Computed values

At the LAK level, orthorhombic cobalt monophosphide shows a mean density of states in a window of roughly ±0.4 eV centred on EF of 0.440 states/eV per atom.